Computed values

## TiW3 in Fm-3m, No. 225, point defect Be_i
r²SCAN results
binding energy (BE) of one additional Be atom: -3.38 eV
lattice volume expansion due to a single beryllium interstitial: 11.0 Å^3
change in total magnetic moment of the cell on adding one Be atom: 0.00 μ_B

## MnFeCo6 in Amm2, interstitial Be
r²SCAN results
binding energy (BE) of one additional Be atom: -2.45 eV
lattice volume expansion due to a single beryllium interstitial: 10.7 Å^3
change in total magnetic moment of the cell on adding one Be atom: -0.66 μ_B

## La3Ni4P4O2 in I4/mmm, interstitial Be
r²SCAN results
remark: with the framework broken
binding energy (BE) of one additional Be atom: -1.49 eV

## ZnMoN2 in P6_3mc, No. 186, point defect Be_i
r²SCAN results
binding energy (BE) of one additional Be atom: -1.53 eV
lattice volume expansion due to a single beryllium interstitial: 6.4 Å^3
change in total magnetic moment of the cell on adding one Be atom: 0.00 μ_B

## FeNi7 in Fm-3m, No. 225, point defect Be_i
r²SCAN results
binding energy (BE) of one additional Be atom: -1.82 eV
lattice volume expansion due to a single beryllium interstitial: 10.2 Å^3
change in total magnetic moment of the cell on adding one Be atom: -0.95 μ_B

## Sc2O3 in R-3c, No. 167, point defect Be_i
r²SCAN results
remark: with the framework broken
binding energy (BE) of one additional Be atom: -3.11 eV

## Sc3Ge2 in P4/mbm, No. 127, point defect Be_i
r²SCAN results
remark: in a cell of 20 atoms
binding energy (BE) of one additional Be atom: -1.24 eV
lattice volume expansion due to a single beryllium interstitial: 12.5 Å^3

## BiIn2Te3 in Immm, No. 71, point defect Be_i
r²SCAN+rVV10 results
binding energy (BE) of one additional Be atom: -0.99 eV
lattice volume expansion due to a single beryllium interstitial: 30.3 Å^3
change in total magnetic moment of the cell on adding one Be atom: 0.00 μ_B